DFT results

Task: estimate the optB86b-vdW result for an antiparallel bilayer of MoSe2 sliding from AbA BaB to AbA CbC stacking (sites lettered from the bottom, anions in capitals) (remark: not checked against measurements; sensitive to the choice of valence shells).
Answer: interlayer adhesion energy in AbA BaB stacking 25.22 meV/Å², energy barrier along the sliding pathway from the AbA BaB-stacked structure 26.91 meV per unit cell, area-normalized sliding barrier from the AbA BaB state 2.869 meV/Å², lateral sliding barrier from the AbA CbC-stacked structure 4.60 meV per unit cell and maximum shear stress along the interlayer sliding path out of AbA BaB 606 MPa

Q: What does ωB97M-V/SMD//B3LYP-D4 with no outer waters give for the reaction of [SnF(OH)3(H2O)2] with HF in water to give [SnF2(OH)2(H2O)2] and H2O (remark: not checked against measurements, and ωB97M-V/SMD's mean absolute error on binding constants is 8.1 log units)?
A: The log10(K_eq) at T = 25 °C is 6.8 and the standard Gibbs energy of reaction (Δ_rG°) at 25 °C is -38.6 kJ mol⁻¹.

Q: What does LAK on r2SCAN geometries give for an In atom (bonded to 5 O; 3.54 Å from the defect) at interstitial H (charge +1; as a hydroxyl; nearest metals Ga at 2.3 Å, Zn at 2.4 Å, Zn at 2.5 Å, Ga at 2.6 Å and Zn at 3.2 Å) in amorphous InGaZnO4 generated with a cooling rate of 3 K/ps (remark: such values missed their lab check, which had only other elements; a learned potential made the glass)?
A: The C_Q (e²qQ/h) of ¹¹⁵In is 256 MHz.

Q: What does harmonic transition-state theory on RPBE//rev-vdW-DF2 give for the reaction Ti(NH)F4* + H* → Ti(NH)F3* + HF* on N/Ti-terminated TiN(100) (remark: a reactant or product has no intact minimum)?
A: The lg(k_f/s⁻¹) at 200 °C, site-normalised, unit coverages is -0.7, the lg(k_f/s⁻¹) at 300 °C, site-normalised, unit coverages is 1.7 and the lg(k_f/s⁻¹) at 400 °C, site-normalised, unit coverages is 3.4.

Task: estimate the HSE06-D3(BJ)//r2SCAN+rVV10 result for the etch step (*O)2SiF2 + HBr(g) → (*O)SiBrF2 + *OH (HBr breaking the Si-O back bond; once the site has reacted with 1 HF) on amorphous SiO2 with 4.1 OH per nm² (at the Si that starts bonded to F at 1.57, F at 1.58, O at 1.60 and O at 1.61 Å, whose 1.61 Å bond breaks, 1.45 nm² cell) (remark: not checked against measurements; one patch of a glass that a learned potential made; one site of one small amorphous model; the surface is metastable, as it has a lower form).
Answer: E_ads of the reactant (negative if bound) -0.47 eV, reaction energy from separated reactants to product 0.01 eV and product energy relative to the separated reactants at the best site found -0.06 eV

Q: What does rev-vdW-DF2 give for an adlayer of dmpd on Ru(10-11) (0.93 nm² cell, dmpd: 2,4-dimethylpentadienyl) (remark: a forced packing, past saturation)?
A: The work function at an adsorbate density of 3.2 nm⁻² is 3.46 eV and the average QTAIM (Bader) charge per adsorbate at 3.2 nm⁻² is -0.54 e.

Task: estimate the TASK result for the hydrogen interstitial (H_i) in the vicinity of the SiO2–4H-SiC(1-100) interface (2.9 Å into the 4H-SiC from interface 1, bonded to 1 C + 1 Si at charge +1, bonded to 3 Si at charge -1) (remark: one site in one model; a metastable level in HSE06; its depth differs with its charge; the same calculation in HSE06 missed its lab check).
Answer: 0/-1 CTL referenced to the 4H-SiC VBM 0.97 eV

Q: What does DFT (r2SCAN) give for a single C atom inserted into amorphous Ta36Si14N50 (mean over cells, without zero-point energy) (remark: not checked against measurements; the glass itself settled at a site, which makes this unsure; for H in metallic glasses such barriers are mostly above the measured ones; a learned potential made the glass)?
A: The activation energy of the diffusion coefficient is 2.88 eV.

Task: estimate the transition-state theory on optB88-vdW//r2SCAN+rVV10 result for the reaction MoF6 → MoF5* + F* on bare amorphous Al2O3 surface (1.11 nm² cell, gas at 10 Pa) (remark: r2SCAN+rVV10 missed its lab check on sticking probabilities; a higher saddle may lie on the way; one patch of a glass that a learned potential made; the adsorbed molecule has a nearly broken bond; the product can fall back, so it assumes a further step that takes 1 s).
Answer: log10(r_net / s⁻¹) per site at 150 °C, competing reactions neglected 2.7, log10(r_net / s⁻¹) per site at 250 °C, competing reactions neglected 2.5, log10(r_net / s⁻¹) per site at 350 °C, competing reactions neglected 2.3 and log10(r_net / s⁻¹) per site at 450 °C, competing reactions neglected 2.2

Q: What does r2SCAN+rVV10 give for HfI4 adsorbed on a full inhibitor layer of butylphosphonic acid (bound by BuPO3H2 → PC4H10O3* + ½ H2; 5.4 per nm²) on clean W(110) surface (1.48 nm² cell)?
A: The minimum Hf(molecule)–H(inhibitor) distance is 3.08 angstrom, the h(Hf) of the precursor above the uppermost heavy atom of the unperturbed layer is 2.7 angstrom and the net Bader charge of the adsorbed molecule is -0.17 e.

Task: estimate the HSE06 on r2SCAN+rVV10 geometries result for a free-standing (001) film of 5 cation layers cut from non-polar orthorhombic (Pbcn) Hf0.5Zr0.5O2 (indexed on a 5.0 × 5.7 × 5.2 Å cell, Hf and Zr in alternate planes, bare) (remark: not checked against measurements; the k-mesh can miss a band edge).
Answer: energy from the valence band maximum to the vacuum level (average of both surfaces) 7.53 eV, E_ea averaged over the two sides 2.46 eV and calculated bandgap energy (counting any surface states) 5.07 eV

Task: estimate the RPBE//rev-vdW-DF2 result for BHBr2 adsorbed on Mo(110) (remark: the same calculation in rev-vdW-DF2 missed its lab check on binding energies; some starts fell apart, so it may be short-lived).
Answer: G_ads (harmonic), 10 Pa, 200 °C -0.45 eV, G_ads (harmonic), 10 Pa, 300 °C -0.19 eV and G_ads (harmonic), 10 Pa, 400 °C 0.07 eV